Zr4AgZn in P4/mmm, tetragonal, neutral antisite Zn on the Zr sublattice (13-fold site), 24-atom cell by r2SCAN meta-GGA => mean outward NN displacement Δr around the defect -0.095 Å, maximum host-atom displacement 0.324 Å
NiAgS4 in P2/c, monoclinic, neutral Ag monovacancy, 24-atom cell by r2SCAN meta-GGA => mean outward NN displacement Δr around the defect -0.098 Å, maximum host-atom displacement 0.408 Å
YRuP in P-62m, hexagonal, neutral Ru monovacancy, 27-atom cell by r2SCAN meta-GGA => mean outward NN displacement Δr around the defect 0.000 Å, maximum host-atom displacement 0.144 Å
In2B3N5 in Cm, monoclinic, neutral N monovacancy (site 4 of 5), 30-atom cell by r2SCAN meta-GGA => mean outward NN displacement Δr around the defect 0.434 Å, maximum host-atom displacement 0.435 Å
AgSn4 in C2/m, monoclinic, neutral Sn monovacancy, 30-atom cell by r2SCAN meta-GGA => mean outward NN displacement Δr around the defect -0.102 Å, maximum host-atom displacement 0.670 Å
Ca2Cu3Ga in P63/mmc, hexagonal, neutral antisite Ca on the Ga sublattice, 36-atom cell by r2SCAN meta-GGA => mean outward NN displacement Δr around the defect 0.160 Å, maximum host-atom displacement 0.161 Å
Au5InGe in P4/mmm, tetragonal, neutral In monovacancy, 28-atom cell by r2SCAN meta-GGA => mean outward NN displacement Δr around the defect -0.078 Å, maximum host-atom displacement 0.087 Å
MgZnSn3O8 in Cm, monoclinic, neutral antisite Zn on the Sn sublattice (site 2 of 2), 26-atom cell by r2SCAN meta-GGA => mean outward NN displacement Δr around the defect -0.009 Å, maximum host-atom displacement 0.106 Å
ordered NbW0.5Mo0.5 in P4/mmm, tetragonal, neutral Mo monovacancy, 32-atom cell by r2SCAN meta-GGA => mean outward NN displacement Δr around the defect -0.044 Å, maximum host-atom displacement 0.044 Å
Sr2CaPd3Sb4 in P-4m2, tetragonal, neutral antisite Sb on the Pd sublattice (5-fold site), 30-atom cell by r2SCAN meta-GGA => mean outward NN displacement Δr around the defect 0.208 Å, maximum host-atom displacement 0.422 Å
In2NP in Cm, neutral In vacancy (site 5 of 6), 36-atom cell by r2SCAN meta-GGA => mean outward NN displacement Δr around the defect 0.449 Å, maximum host-atom displacement 0.557 Å
GaAl2P3 in P3m1, trigonal, neutral antisite Al on the Ga sublattice (site 1 of 2), 48-atom cell by r2SCAN meta-GGA => mean outward NN displacement Δr around the defect 0.001 Å, maximum host-atom displacement 0.003 Å
MgPb4S5 in Immm, orthorhombic, neutral S monovacancy (site 3 of 3), 30-atom cell by r2SCAN meta-GGA => mean outward NN displacement Δr around the defect -0.113 Å, maximum host-atom displacement 0.226 Å
V2WB6 in P6/mmm, neutral V vacancy, 27-atom cell by r2SCAN meta-GGA => mean outward NN displacement Δr around the defect -0.044 Å, maximum host-atom displacement 0.060 Å
ScZn2 in P6/mmm, hexagonal, neutral Sc monovacancy, 36-atom cell by r2SCAN meta-GGA => mean outward NN displacement Δr around the defect -0.017 Å, maximum host-atom displacement 0.060 Å
TiSn3S7Se in R3m, rhombohedral, neutral S monovacancy (site 1 of 3), 24-atom cell by r2SCAN meta-GGA => mean outward NN displacement Δr around the defect 0.155 Å, maximum host-atom displacement 0.502 Å
HfTiSi in Pnma, orthorhombic, neutral Si monovacancy, 24-atom cell by r2SCAN meta-GGA => mean outward NN displacement Δr around the defect -0.015 Å, maximum host-atom displacement 0.278 Å
CaMo6Te6 in P-6, hexagonal, neutral antisite Ca on the Mo sublattice (site 1 of 2), 26-atom cell by r2SCAN meta-GGA => mean outward NN displacement Δr around the defect 0.064 Å, maximum host-atom displacement 0.363 Å
La2PoH4 in R-3m, neutral Po vacancy, 49-atom cell by r2SCAN meta-GGA => mean outward NN displacement Δr around the defect -0.022 Å, maximum host-atom displacement 0.085 Å
ordered In0.625Al0.375As in Cm, monoclinic, neutral In monovacancy (site 4 of 5), 32-atom cell by DFT (PBEsol) => mean outward NN displacement Δr around the defect -0.281 Å, maximum host-atom displacement 0.545 Å
BaCu2GaSe4 in I-42m, neutral Ga-on-Cu antisite, 32-atom cell by r2SCAN meta-GGA => mean outward NN displacement Δr around the defect -0.059 Å, maximum host-atom displacement 0.298 Å
SrTiPd6 in P4/mmm, tetragonal, neutral Sr monovacancy, 32-atom cell by r2SCAN meta-GGA => mean outward NN displacement Δr around the defect -0.162 Å, maximum host-atom displacement 0.378 Å
MgY3Ir2RhZn2 in Amm2, orthorhombic, neutral antisite Rh on the Y sublattice (site 1 of 2), 36-atom cell by r2SCAN meta-GGA => mean outward NN displacement Δr around the defect -0.130 Å, maximum host-atom displacement 0.246 Å
CaMg2Rh in Pnma, neutral Ca vacancy, 32-atom cell by r2SCAN meta-GGA => mean outward NN displacement Δr around the defect -0.055 Å, maximum host-atom displacement 0.205 Å